Computed values

When Zn on Si's site near the interface of amorphous SiO2 on amorphous InGaZnO4 (1.0 Å into the amorphous SiO2 from interface 1, at a site bonded to 4 O) is calculated with TASK (remark: one site in one model; a metastable level in HSE06; includes a wider rearrangement of the stack; involves a charge at which the stack's own anions bond to each other; not converged with the cell's size; the same calculation in HSE06 missed its lab check), the Fermi level above the amorphous InGaZnO<sub>4</sub> VBM at which charge states +1 and 0 have equal formation energy is 1.46 eV.

We ran r²SCAN+rVV10 on the band of the Si-Si stretch of SiH3 bonded to Si (mixed with the motion of the slab's own bonds; one mode per cell) at the reacting site after the step SiH3CH3(g) → SiH3* + CH3* (at two bonded surface atoms (bare Si and bare Si)) on H/Si(110) (H-capped everywhere but the reacting site) (cell area 1.3 nm²) (remark: the product may have lower forms) and found that its mean internuclear distance r of the bonds taking part in the stretch is 2.356 Å and its longitudinal Cartesian force constant between the bonded atoms is 8.3 eV/Å².

We ran r2SCAN on a substitutional lithium impurity at the beryllium site in wurtzite BeO [P6<sub>3</sub>mc] (net magnetization 2 μB (q = +1), 1 μB (q = 0)) (remark: one charge would lose its carrier to a band; depends on the cell's size; this method missed its lab check) and found that its ε(0/+) − E<sub>v</sub> is -0.17 eV and its donor ionization energy (0/+) is 8.73 eV.

We ran RPBE//r²SCAN+rVV10 on the reaction PH3(g) → PH2* + H* (dissociative adsorption) at the two atoms of one dimer (bare C and bare C) on otherwise H-covered diamond(001)-2×1 (1.01 nm² cell) (remark: r2SCAN+rVV10 missed its lab check on barriers; a lower path may exist) and found that its activation energy with respect to the adsorbed reactant is 0.41 eV, its E<sub>TS</sub> − E(separated reactants) is 0.51 eV, its barrier for the reverse reaction is 2.75 eV and its overall energy barrier (largest rise from any state to a later one) is 0.51 eV.

We ran PBEsol on the band of the antisymmetric C-H stretch of CH3 bonded to N (mixed with the C-H stretch of CH3 bonded to N; the 2nd highest in wavenumber of 3 such; 7 modes per cell) at the reacting site after the step Hf(NMe2)4 → Hf(NMe2)3* + NMe2* on bare AlN(10-10) (cell area 0.9 nm²) (remark: not checked against measurements; the product may have lower forms) and found that its per-cell infrared absorption intensity for light polarized normal to the surface is 28 km/mol.

We ran r2SCAN on F_C at the C core of the vacancy-type Frank partial dislocation in SiC [P6<sub>3</sub>mc] (4H polytype, b = 1/4[0001], line direction ⟨11-20⟩, fault plane (0001), lowest-energy core found, one defect every 12.3 Å along the line) and found that its shortest interatomic distance from F in the bulk crystal (charge state +1) is 1.79 Å and its Lowdin charge of F, bulk defect in charge state +1 is -0.42 e.

When a 5-atom Ti cluster on monolayer MoSe2 (unreacted with the surface) is calculated with rev-vdW-DF2 (remark: the same calculation in r2SCAN+rVV10 missed its lab check; rests on an intact structure that is metastable against reacting with the surface), the heaped or upright minus flat-lying energy difference is -0.24 eV.

We ran ωB97X-D3(BJ) on gaseous LaCl3(py)⁺ (doublet, cation of: trichloro(pyridine)lanthanum) and found that its shortest center-to-ligand La-Cl distance is 2.549 Å, its maximum centre-to-ligand La–Cl distance is 2.713 Å, its interatomic distance d(La-N) is 2.533 Å, its narrowest Cl–La–Cl angle is 58 °, its largest Cl–La–Cl bond angle is 127 ° and its smallest Cl–La–N valence angle is 107 °.

When the cleavage of CH<sub>2</sub>CHCHC* into CHCHCHC* and H* on the Al/Cu-terminated (101) surface of θ-phase CuAl<sub>2</sub> is calculated with harmonic transition-state theory on RPBE//rev-vdW-DF2, the common logarithm of the rate constant of the back reaction in s⁻¹ per site, at 300 °C and unit coverages is 6.8.

We ran HISS on the tin–vacancy complex (Sn<sub>In</sub>–V<sub>In</sub>) in bixbyite In<sub>2</sub>O<sub>3</sub> [Ia-3] (6-fold O-coordinated In site (mean distance 2.18 Å) and 6-fold O-coordinated In site (mean distance 2.19 Å), total magnetic moment 2 μB for q = +2 and 1 μB for q = +1) (remark: such values missed their lab check) and found that its emission FWHM at 0 K for electron capture in charge state +2 is 0.50 eV.

When an In atom (bonded to 6 O; 2.56 Å from the defect) at interstitial H (charge +1; as a hydroxyl; nearest metals Ga at 2.2 Å, Ga at 2.5 Å, In at 2.6 Å, Ga at 2.8 Å and Ga at 3.0 Å) in amorphous InGaO_x (In/Ga = 1/5) is calculated with HSE06 on r²SCAN geometries (remark: such values missed their lab check, which had only other elements; a learned potential made the glass), the ¹¹⁵In NQCC (C_Q) is 70 MHz.

When the exchange reaction MoO<sub>2</sub>Cl<sub>2</sub>(g) + SiF<sub>4</sub>(g) → MoO<sub>2</sub>ClF(g) + SiClF<sub>3</sub>(g) is calculated with PBE0-D3(BJ)//ωB97X-D3(BJ) (remark: not checked against measurements), the enthalpy of the singlet transition state relative to the separated reactants at 298 K is 103.0 kJ/mol.

When an O atom (bonded to 1 In and 3 Zn; to 1 In and 4 Zn without the defect; 2.77 Å from the defect) at an O vacancy holding one H (charge -1; as H on metal; the missing O was bonded to 1 In and 3 Zn; nearest metals In at 1.7 Å, Zn at 1.9 Å, Zn at 2.0 Å, Zn at 2.2 Å and Zn at 3.1 Å) in amorphous InZnO_x (In/Zn = 1/3) is calculated with r2SCAN (remark: not checked against measurements; a learned potential made the glass; it may ionize in a larger cell; metals trap two of the electrons, and in HSE06 such forms are almost never as stable as charge +1; without the cell's charged background, about 0.2 eV higher per unit of positive charge; with the core hole its sign may differ), the initial-state O 1s core-level binding energy shift relative to the O average in the defect-free film is 0.22 eV and the initial-state contribution to the O 1s binding energy shift, referenced to the same atom with no defect present is 0.26 eV.

When a Nb atom (in Cl3Nb; bonded to 3 Cl, and to 4 Si and 3 Co of the surface) of reacted NbCl5 (split into Cl3Nb (on Co and Si) and 2 × Cl (on Si)) on adsorbate-free (111) surface of CoSi<sub>2</sub> with Si/Co/Si as its top three atomic layers (surface coverage 0.91 nm⁻²) is calculated with r²SCAN ΔSCF on r²SCAN+rVV10 geometries (remark: not checked against measurements; other products may be lower; less sure for a transition metal in a compound), the Nb 3d5/2 BE shift from Nb with 5 bonded Cl neighbors in NbCl<sub>5</sub> vapor (WF of the adsorbate-free surface added) is -5.58 eV, the niobium 3d5/2 chemical shift (initial-state part, relative to niobium bonded to 5 Cl in NbCl<sub>5</sub> vapour, after adding the work function of the surface without adsorbates) is -2.35 eV and the final-state (FS) term of the Nb 3d5/2 CLS (ref. Nb bound to 5 Cl in NbCl<sub>5</sub> gas, adsorbate-free surface WF added) is -3.23 eV.

When an O atom (of a hydroxyl; neighbours Zn at 2.12 Å (which has 4 O), In at 2.24 Å (6 O), In at 2.26 Å (5 O); H at 1.006 Å; 1.01 Å from the defect) at interstitial H (charge -1; as a hydroxyl; nearest metals Zn at 2.6 Å, Zn at 2.6 Å, In at 2.6 Å, In at 2.8 Å and In at 2.8 Å) in a-In–Ga–Zn–O with cation ratio In:Ga:Zn = 2:1:3 is calculated with r2SCAN (remark: such values missed their lab check; a learned potential made the glass; it may ionize in a larger cell; metals trap two of the electrons, and in HSE06 such forms are almost never as stable as charge +1; includes a lasting rearrangement of the glass), the ¹⁷O quadrupolar coupling constant C_Q is -3.77 MHz and the η (EFG) is 0.74.

We ran r2SCAN on an O atom (bonded to 3 Ga; 3.81 Å from the defect) at an O vacancy (charge +2; the missing O was bonded to 4 Ga; nearest metals Ga at 2.1 Å, Ga at 2.1 Å, Ga at 2.3 Å, Ga at 2.4 Å and Ga at 3.1 Å) in amorphous Ga<sub>2</sub>O<sub>3</sub> (remark: such values missed their lab check; a learned potential made the glass) and found that its ¹⁷O quadrupolar coupling constant C_Q is 4.90 MHz and its η (EFG) is 0.53.

We ran HISS on O interstitial in the interfacial region of Al<sub>2</sub>O<sub>3</sub> on Ga-terminated (001) GaAs (8.1 Å into the GaAs from interface 2, the lower cation-terminated (001) face of GaAs against Al2O3, bonded to 1 As + 1 Ga at charge 0, bonded to 4 Ga at charge -2) (remark: one site in one model; shallow levels aren't counted) and found that its stable charge state q at E<sub>F</sub> = E<sub>V</sub> (GaAs) is 0.00 e and its equilibrium charge state with E<sub>F</sub> at the conduction band edge of GaAs is -2 e.

We ran r²SCAN+rVV10 on the reaction Nb-O + NH3 → Nb-NH2 + H-O of one molecule with one Nb-O bond in a-Nb<sub>2</sub>O<sub>5</sub> (transition state for attack at the Nb of one NbO5 unit, on a typical 2.01 Å bond whose leaving O is shared by 3 Nb at 105° and 124° to it) (remark: a learned potential made the glass; other bonds change too) and found that its d(Nb–O) between the attacked and leaving atoms is 2.63 Å, its Nb(attacked)–N(molecule) distance is 2.25 Å, its distance between the attacking molecule's nitrogen and the transferring hydrogen is 1.96 Å and its distance of the transferred hydrogen atom from the leaving oxygen atom is 0.97 Å.

When the etch step (*Ge)(*GeH)2Ge• + CH3F(g) → (*Ge)(*GeH)2GeF + CH3(g) (the dangling bond taking F from CH3F) on H-terminated Ge(110) (one H per surface Ge atom) (1.36 nm² surface cell) is calculated with r²SCAN+rVV10, the new Ge-F bond length in the product is 1.78 Å.

We ran HSE06 on interstitial O near the interface of HfO2/SiO2 on Si(001) (0.6 Å into the Si from interface 1, the upper (001) face of Si against SiO2, bonded to 2 Si at charge 0, bonded to 2 Si at charge -2, Fermi level at the VBM of Si, against O2 molecules) (remark: one site in one model; its rebonding leaves an atom further out short of a bond; its depth differs with its charge; not checked against measurements) and found that its ΔE<sub>f</sub>, charge state -2 is 0.39 eV.

When an O atom (bonded to 4 Ga; to 3 Ga without the defect; 2.71 Å from the defect) at interstitial H (charge -1; as H on metal; nearest metals Ga at 1.5 Å, Ga at 2.6 Å, Ga at 2.6 Å, In at 2.9 Å and Zn at 3.2 Å) in a-In–Ga–Zn–O with cation ratio In:Ga:Zn = 1:4:1 is calculated with LAK on r²SCAN geometries (remark: such values missed their lab check; a learned potential made the glass; usually not the lowest form at this charge; includes a lasting rearrangement of the glass), the ¹⁷O quadrupolar coupling constant C_Q is 1.95 MHz.

We ran rev-vdW-DF2 on r²SCAN+rVV10 geometries on atomic chlorine (one atom) on free-standing single-layer graphene with one V_C defect (remark: r2SCAN+rVV10 missed the one such barrier measured; partly strain, at r2SCAN+rVV10's lattice constant) and found that its energy relative to an adatom on the pristine sheet, at the transition state for passing through is 2.02 eV.

When the calcium–beryllium complex (Ca<sub>Ga</sub>–Be<sub>i</sub>) in hexagonal GaN (charge +1, C1 but nearly Cs symmetry, local vibrational mode: the 3rd highest of 9 found about its light atoms, mostly of atoms other than the defect's Be) is calculated with HSE06 at r²SCAN's lattice (remark: further local modes may be missing; may lie within the host's longitudinal optical band), the wave number within the harmonic approximation is 761 1/cm.

We ran r²SCAN on r²SCAN+rVV10 geometries on an F atom (in F5W; bonded to W; F-W 1.89 Å) of the adsorbed product of the step WF6 → WF5* + F* on clean InAs(110) (surface coverage 0.64 nm⁻²) (remark: the product may have lower forms; less sure, as electrons probably drifted into a level that the hole pulls down) and found that its Bader atomic charge q(F) in the core-hole final state, hole charge counted is 0.04 e and its adsorbate's uptake of Bader electrons in response to core ionisation (overstates the charge transfer) is 0.66.

We ran rev-vdW-DF2 on the surface reaction CH<sub>3</sub>CH* + O* ⟶ CH<sub>2</sub>CH* + OH* on the Ir(100) slab (remark: this method missed its lab check) and found that its transition-state energy relative to the separately adsorbed reactants is 0.88 eV.

When the reaction 7/3 Al(C2H5)3(g) + RuCl4(g) → RuAl(s) + 4/3 AlCl3(g) + 7 C2H4(g) + 7/2 H2(g) is calculated with CCSD(T) with measured sublimation enthalpies and rev-vdW-DF2's formation energy of the solid, the change in enthalpy on reaction, ΔH, at 298 K is -3.07 eV.

We ran RPBE//rev-vdW-DF2 on N<sub>2</sub>H<sub>4</sub>/Mo(321) with 1.8 acac nm⁻² preadsorbed (1.67 nm² cell, acac: acetylacetonate) (remark: the same calculation in rev-vdW-DF2 missed its lab check on clean surfaces; the layer has a lower arrangement that the search missed; the clean surface's cell may differ in width) and found that its ΔΔE_ads vs. clean surface (positive = weaker binding) is 0.26 eV.

When an O atom (bonded to 1 Hf at 2.05 Å and 2 W at 2.07 to 2.14 Å; 0.1 Å from the defect's centre; 1.4 Å outside the electrode's outer plane that the polarization points away from) at an O vacancy (1.4 Å outside the electrode's outer plane that the polarization points away from) in a stack of W(001)/Hf<sub>0.5</sub>Zr<sub>0.5</sub>O<sub>2</sub> (orthorhombic)/W(001) + 6.0 O/nm² is calculated with LAK ΔSCF on r²SCAN geometries (remark: atoms' shifts narrowly missed their lab check; one small model of the interface; the stack has a lower, rebuilt form; atoms move off their sites; the defect has rebonded away from its first site; the shift's zero is unsure by a few tenths of an eV), the ΔE<sub>B</sub>(O 1s) relative to the mean defect-free o-Hf<sub>0.5</sub>Zr<sub>0.5</sub>O<sub>2</sub> line at 3–5.5 Å from the metal is -0.18 eV.

When an ordered monolayer of the thiol C6H5F9S (R-SH → RS* + ½ H2, R = 1H,1H,2H,2H-perfluorohexyl) on adsorbate-free Au(111) surface (3.43 molecules/nm², 1 per cell) is calculated with rev-vdW-DF2 (remark: not checked against measurements; without the herringbone reconstruction), the work function of the unfunctionalized surface is 5.47 eV.

When Ge–Si bond cleavage in Ge(SiH<sub>3</sub>)(OH)F-SiH<sub>3</sub> (a cluster model of SiGe) by HF<sub>2</sub>⁻ in aqueous solution (3 additional explicit water molecules, 1 M etchant, associative mechanism) is calculated with ωB97M-V/C-PCM//B3LYP-D4 (remark: this method missed its lab check; the change with temperature is unreliable; ωB97M-V's barriers for Ge and SiGe are far above those from measured etch rates), the log10(k<sub>Eyring</sub>/s⁻¹) per bond at 80 °C with 1 mol/L etchant is -9.9.

When B trapped at a vacancy of Pt in PtAl2 [Fm-3m] (B next to 8 Al) is calculated with r²SCAN+rVV10 on rescaled r²SCAN geometries (remark: not checked against measurements; the lowest interstitial has a host atom off its site, which may take a high barrier to reach; in the undisturbed crystal it would dissolve less, bind to vacancies much more strongly and perhaps move faster), the interstitial B–vacancy binding energy without zero-point correction (positive = attractive) is 2.57 eV and the E<sub>b</sub>(B–vacancy) for interstitial B (positive = bound, incl. r²SCAN ZPE) is 2.57 eV.

When Si on Hf's site next to Ta on Hf's site in HfZrO4 [Pc] (polar orthorhombic phase, Hf and Zr in alternate (001) planes, charge 0, spin 1/2, about C1 symmetry, nucleus: Si with 4 O at 1.64 to 1.69 Å, part of the defect, 4.16 Å from the atom with the most spin) is calculated with HSE06 (remark: this charge is never the stable one), the local spin population from Voronoi analysis is 0.000 electrons.